DFT results

At the r2SCAN level, the (110) surface of Fe5GaAl4 (P4/mmm) (4.0 Å film) (remark: doubtful) shows an electron work function of 4.51 eV.